Computed values

compound & space group & functional & 4d-projected electron count per Y site in the occupied bands & occupied Y 4d band center relative to the Fermi level [eV] & 5s-projected electron count per In site in the occupied bands & occupied In 5s band center relative to the Fermi level [eV] & 5p-projected electron count per In site in the occupied bands & occupied In 5p band center relative to the Fermi level [eV] \\
\hline
Y2InSn2 & P4/mbm & r2SCAN & 2.1 & -2.24 & 1.2 & -5.41 & 2.1 & -3.14 \\